formula & case & theory & closest-contact distance between adsorbate F and surface Rh atoms not bonded to each other [Å] & largest adsorption-induced change in C-F bond length [Å] & largest adsorption-induced change in C-H bond length [Å] \\
\hline
CH$_{2}$F$_{2}$ adsorbate on the clean (111) surface of rhodium & not dissociated, surface concentration 1.01E14 cm-2 & r2SCAN+rVV10 & 2.82 & 0.006 & 0.004 \\